First-principles data

Within DD-PBE0 on HSE06 geometries, an Ag substitutional in diamond cubic Si (charge -2, spin 1/2, about C1 symmetry, nucleus: Si with 4 Si at 2.34 to 2.37 Å, 5.92 Å from the atom with the most spin) (remark: the isotropic part lacks core polarization) is found to have an isotropic hyperfine constant a(²⁹Si) of -14.9 MHz and an axial component b of the ²⁹Si hyperfine tensor (A∥ = a + 2b) of -2.56 MHz.